DFT results

Crystal  System  Method  Remark  ¹⁷O C_Q [MHz]
low-density amorphous InGaZnO₄ (5.53 g/cm³)  O atom (bonded to 1 In, 1 Ga and 2 Zn; to 1 In, 1 Ga and 1 Zn without the defect; 3.50 Å from the defect) at interstitial H (charge +1; as a hydroxyl; nearest metals Zn at 2.5 Å, In at 2.6 Å, Zn at 2.6 Å, Ga at 2.7 Å and Zn at 2.9 Å)  HSE06 on r2SCAN geometries  such values missed their lab check; a learned potential made the glass; the structure isn't a minimum in HSE06; includes a lasting rearrangement of the glass  -3.35